{"compound": "cubic Sn-Ag-Cd compound SnAg₂Cd", "space_group": "Fm3̄m, cubic", "system": "at 12 gigapascals", "method": "PBE", "remark": "doubtful", "mean magnitude of the group velocity on the Fermi surface [10⁵ m/s]": 10.31}